| formula | symmetry | case | functional | remark | result |
|---|---|---|---|---|---|
| GaN | - | As–vacancy complex (As_N–v_N), net spin 1 μB at charge 0 and 0 μB at charge -1 | DD-r2SCAN | - | (0/-) thermodynamic transition level above the valence band edge 3.07 eV; (0/-) thermodynamic transition level below the conduction band edge 0.62 eV |
| a-In-Ga-O (cation ratio In:Ga = 1:2) | - | In atom (with a share of the trapped electrons; neighbours O at 2.09, 2.13, 2.15, 2.59 and 2.64 Å; nearest metal Ga at 2.57 Å; 3.07 Å from the defect) at an O vacancy holding one H (charge -1; as H on metal; the missing O was bonded to 1 In and 3 Ga; nearest metals Ga at 1.4 Å, Ga at 2.0 Å, Ga at 2.3 Å, In at 3.1 Å and Ga at 3.3 Å) | HSE06 ΔSCF on r2SCAN geometries | not checked against measurements; a learned potential made the glass; metals trap two of the electrons, and in HSE06 such forms are almost never as stable as charge +1; without the cell's charged background, about 0.2 eV higher per unit of positive charge | ΔE_B(In 3d) with respect to the pristine-film In average -0.44 eV |
| Ti | P6_3/mmc | Ar bound to a monovacancy, Ar next to 12 Ti, including the vacancy's formation, Ar taken from Ar gas | r2SCAN meta-GGA | not checked against measurements | solution energy E_sol excluding zero-point energy 5.89 eV; solution energy E_sol including zero-point energy 5.91 eV |
| bare Al(111) | - | Cl atom (bonded to Al of the surface) of reacted Si2Cl6 (split into Cl5Si2 (on Al) and Cl (on Al)), coverage 0.91 per nm² | r2SCAN on r2SCAN+rVV10 geometries | other products may be lower | atoms-in-molecules (AIM) charge on Cl in the ground state -0.81 e; q_Bader(Cl) with the core hole (hole charge included) -0.10 e; Bader electrons gained by the adsorbate upon core-hole creation (overestimates the charge transfer) 0.39 |
| the aqueous cleavage of the Si-F bond of Si(OH)3-F by water | - | no further explicit waters, etchant at 1 mol/L, associative path | r2SCAN-D4/SMD//B3LYP-D4 | this method missed its lab check | Gibbs free energy of the reactant complex relative to the separated reactants at 25 °C 2.0 kJ/mol; free energy of the adduct intermediate relative to the isolated reactants at 25 °C 36.8 kJ/mol; Gibbs free energy ΔG at 25 °C of the second transition state, in which the Si–F bond breaks and H is transferred, referenced to infinitely separated reactants 126.0 kJ/mol; product-complex free energy at 25 °C, referenced to the free reactants 38.4 kJ/mol |
| amorphous In-Ga oxide (In:Ga = 1:1) | - | O atom (of a hydroxyl; neighbours In at 2.18 Å (which has 5 O), In at 2.18 Å (6 O), In at 2.39 Å (6 O); H at 0.976 Å; 0.98 Å from the defect) at interstitial H (charge +1; as a hydroxyl; nearest metals In at 2.5 Å, In at 2.6 Å, In at 2.7 Å, Ga at 2.8 Å and Ga at 2.8 Å), 1 eV broadening, energy scale calibrated to ZnO's measured peak | r2SCAN with a full core hole | not checked against measurements; a learned potential made the glass; includes a lasting rearrangement of the glass | σ_peak (O K-edge absorption, 1st of 2 peaks) 1.25 Mb; σ_abs at O K-edge peak 2 of 2 1.05 Mb |
| Si0.5Ge0.5(100)-(2×1), with one Cl on each dimer atom | - | one impact of a neutral 50 eV Ar atom, incident along the normal, on a line that passes 1.58 Å from Cl 1.9 Å above the top and 1.82 Å from Si 2.5 Å below the top, slab at 0 K, depths below the host's highest atom, negative above it | r2SCAN molecular dynamics | one trajectory, not a mean | substrate kinetic energy E_k at 27.4 fs 5.86 eV; substrate kinetic energy E_k at 32.1 fs 7.11 eV; substrate kinetic energy E_k at 61.1 fs 10.78 eV; substrate kinetic energy E_k at 168.6 fs 10.33 eV; substrate kinetic energy E_k at 336.6 fs 9.50 eV; substrate kinetic energy E_k at 543.6 fs 7.85 eV |
| Zn on Mo's site in amorphous MoN | - | mean over sites | RPBE on r2SCAN geometries | not checked against measurements; a learned potential made the glass | formation energy of the substitutional atom, bulk Zn and Mo references 1.50 eV |
| N vacancy with added OH near the interface of Al2O3 on GaN(0001) | - | 1.5 Å into the GaN from interface 1, the Ga face, (0001), of GaN against Al2O3 | HISS | one site in one model; the defect moves or rebonds away from this site; includes a wider rearrangement of the stack; the passivant doesn't stay bonded at the defect; not checked against measurements | energy released on binding a free OH radical (positive if bound), charge +2 throughout 4.30 eV; E_b relative to an isolated OH radical (positive if bound), E_F at midgap of GaN 3.50 eV |
| NbSi2 | P6_222 | freestanding 0.43-nm-thick (10-11)-oriented thin film, 11 atomic layers, both faces Si-terminated and cut 0.67 Å above the next Si layer | PBEsol on rescaled r2SCAN geometries | the relaxation wasn't fully converged; functionals differ widely on its moments | N(E_F) 0.972 states/(eV atom) |
| hydroxylated (-111) face of monoclinic-phase ZrO2 bearing 4.5 bridging OH groups per square nanometer | - | O atom (bonded to H and C; donating an H bond to O) of intact adsorbed tBuCOOH, coverage 0.75 per nm² | HSE06 ΔSCF on r2SCAN+rVV10 geometries | its lab check passed, but had no case like this; at best metastable, as a reacted form is lower | O 1s binding energy (referenced to the vacuum level of the adsorbate-free surface, calibrated to one measured line) 538.17 eV; O 1s core-level shift with respect to the substrate line 3.54 eV |
| α-cristobalite SiO2(101) surface with 4.9 single silanols/nm² | - | etch step (*O)3Si(SH) + H2O(g) → (*O)2Si(OH)(SH) + *OH (H2O breaking the Si-O back bond), 1.63 nm² cell | HSE06-D3(BJ)//r2SCAN+rVV10 | r2SCAN+rVV10 missed its lab check on barriers | ΔE‡ relative to the adsorbed reactants 2.02 eV |
| hexagonal AlN (P63mc) with S substituting for 2.78% of the N atoms (1.3×10²¹ cm⁻³) | - | periodic array of neutral dopants, at the undoped r2SCAN lattice, site symmetry m | r2SCAN meta-GGA | not checked against measurements | average linear lattice strain if the cell were allowed to relax 0.651 %; strain along the c axis if the cell were allowed to relax 0.893 %; linear strain transverse to c on releasing the cell constraint 0.531 %; doping-induced linear strain coefficient β (ε = βN) 4.88 Å^3; theoretical bandgap shift caused solely by the dopants' lattice strain -0.160 eV |
| zinc-blende ZnS | F-43m | H interstitial (H_i) | DD-RSH-CAM | this method missed its lab check | most positive stable charge state 1 e; lowest value of q among the stable charge states -1 e |
| the reaction Co(EtCp)2(g) + 5 HCHO(g) → Co(s) + 2 cyclo[C(CHCH3)CHCHCHCH](g) + 5 CO(g) + 6 H2(g) | - | - | r2SCAN+rVV10//rev-vdW-DF2 | this method missed its lab check, putting depositions too far uphill | reaction energy from total electronic energies 4.68 eV; thermodynamic driving force as ΔG of reaction at 200 °C, each gas at 1 bar -0.92 eV; thermodynamic driving force as ΔG of reaction at 300 °C, each gas at 1 bar -1.85 eV; thermodynamic driving force as ΔG of reaction at 400 °C, each gas at 1 bar -2.79 eV |
| Zn_Hf near the a-HfO2/a-In3GaZn2O8 interface | - | 0.1 Å into the amorphous In3GaZn2O8 from interface 1, at a site bonded to 6 O | HISS | one site in one model; involves a charge at which the stack's own anions bond to each other; the same calculation in HSE06 missed its lab check | effective U for charge state -1 -0.95 eV |